When the recoil ejection of N from the surface of initially clean Mo(100) surface with N at a coverage of 15.2 × 10¹⁴ cm⁻² (outward normal impulse on an outermost nitrogen atom bound to the surface via 3 molybdenum neighbors, 0.79 nm² simulation cell at 0 K) is calculated with r2SCAN, the mean d_N-Mo to the surface prior to the kick is 2.01 Å, the initial Bader charge of the N recoil atom is -1.19 e and the average QTAIM charge of the Mo atoms directly bonded to it before the impulse is 1.17 e.